An O atom (bonded to 1 Ga and 2 Zn; 3.27 Å from the defect) at an O vacancy (charge 0; the missing O was bonded to 1 Ga and 2 Zn; nearest metals Zn at 1.7 Å, Ga at 1.9 Å, Zn at 2.5 Å, Zn at 3.3 Å and Ga at 3.8 Å) in low-density non-crystalline InGaZnO4 (mass density 5.53 g/cm³) was studied in LAK on r2SCAN geometries (remark: such values missed their lab check; a learned potential made the glass; it may ionize in a larger cell), where its quadrupole coupling C_Q of ¹⁷O equals 4.75 MHz.